First-principles data

Q: What does r2SCAN give for a tin-for-niobium substitution in β-niobium hemicarbide [P-31m] (1-in-18 replacement)?
A: The lattice constant a is 5.455 Å, the lattice constant c is 4.960 Å, the mean distance from the doped site to its 3 nearest neighbours is 2.389 Å and the change in volume per atom is 0.819 %.

Q: What does r2SCAN give for Cu substituting for Co in Ru3CoAl4 [P4/mmm] (1 in 4)?
A: The lattice constant a is 2.967 Å, the lattice constant c is 11.74 Å, the mean distance from the doped site to its 8 nearest neighbours is 2.583 Å and the change in volume per atom is 0.795 %.

Task: estimate the r2SCAN result for Cr substituting for Ru (site 1 of 2) in PbSnRu2O6 [R3] (1 in 6).
Answer: lattice constant a 5.471 Å, lattice constant c 14.09 Å, mean distance from the doped site to its 6 nearest neighbours 2.030 Å and change in volume per atom -0.841 %

Task: estimate the r2SCAN result for a zinc-for-aluminum substitution in Ta5Al3C [P-31m] (1-in-18 replacement).
Answer: lattice constant a 7.756 Å, lattice constant c 5.313 Å, mean distance from the doped site to its 11 nearest neighbours 2.821 Å and change in volume per atom -0.161 %

Q: What does PBEsol give for a chromium-for-vanadium substitution in V4PS8 [F-43m] (1-in-8 replacement)?
A: The lattice constant a is 9.424 Å, the mean distance from the doped site to its 9 nearest neighbours is 2.441 Å and the change in volume per atom is -0.482 %.

Task: estimate the r2SCAN result for a magnesium-for-copper substitution in Ba2ThCu2S5 [C2/m] (1-in-6 replacement).
Answer: lattice constant a 13.71 Å, lattice constant b 4.124 Å, lattice constant c 9.510 Å, mean distance from the doped site to its 4 nearest neighbours 2.420 Å and change in volume per atom 0.735 %

Task: estimate the r2SCAN result for Mg3Hf2TiN6 [C2/m].
Answer: lattice constant a 13.60 Å, lattice constant b 3.129 Å and lattice constant c 6.229 Å

Task: estimate the r2SCAN result for Al substituting for Zn (site 3 of 4) in Cd3Zn4O7 [Cm] (1 in 12).
Answer: lattice constant a 5.761 Å, lattice constant b 3.326 Å, lattice constant c 19.82 Å, mean distance from the doped site to its 4 nearest neighbours 1.811 Å and change in volume per atom -0.441 %